Calculated properties

Fe₂CrS₄ (space group Imma); DFT (r2SCAN); crystallographic density D_x: 3.97 g/cm³; ΔE vs. competing phases: 8 meV per atom; crystal binding energy relative to isolated atoms: 4.25 eV per atom; electronic DOS g(E_F): 0.68 per eV per atom
CrTiO₄ (space group P2/c); DFT (PBE); FM stabilisation energy against the most favourable competing order: 17.2 meV per magnetic atom
Tl₃VS₄ (space group I4̄3m); DFT (PBE); calculated band gap: 2.0 eV [experiment: band gap 1.8 eV]
As₂S (space group I2₁2₁2₁); DFT (r2SCAN); total magnetic moment per atom: 0.0 μ_B/atom
Tl2AgScF6 (space group P-4m2); DFT (r2SCAN); volume: 18 A^3/atom
Ruddlesden–Popper Li₂SrNb₂O₇ (space group I4/mmm); hybrid DFT (HSE06); calculated E_g (direct): 3.47 eV
NiRuTaTe₂ (space group P2₁); r²SCAN+rVV10; E_f: -0.4 eV per atom
o-B₆S; DFT (r2SCAN); volume: 9 A^3/atom
Bi₂ThO₄F₂ (space group I4/mmm); DFT (r2SCAN); crystallographic density D_x: 9.38 g/cm³; crystal binding energy relative to isolated atoms: 5.27 eV per atom
RbRuTeO₆ (space group Imma), transition: Néel; r²SCAN fit to orders; mean-field T_N from exchange constants fitted to magnetic orderings: 459 K; Curie–Weiss temperature Θ_CW from exchange parameters fitted to magnetic orderings: -565 K; magnon bandwidth from energy mapping: 74 meV; spin-wave velocity v_sw from exchange constants fitted to different magnetic orders: 38.9 km/s
Ga₄PbBi₅ (space group R3m); DFT (r2SCAN); total magnetic moment per atom: 0.0 μ_B/atom
V₂H(PO₄) (space group I4₁/amd); r²SCAN+rVV10; crystallographic density D_x: 3.74 g/cm³; ΔE vs. competing phases: 127 meV per atom; crystal binding energy relative to isolated atoms: 5.42 eV per atom
Ag₂Fe₂TeSe₃ (space group C2); DFT (r2SCAN); volume: 25 A^3/atom
LuMgNi₂As₂ (space group P6₃/mmc); DFT (r2SCAN); total magnetic moment per atom: 0.0 μ_B/atom
Y₈As₃I₈ (space group P2/m); r²SCAN+rVV10; volume: 33 A^3/atom
Cs₃Au(N₃)₂ (space group P4/nbm); hybrid DFT (HSE06); calculated E_g (direct): 3.50 eV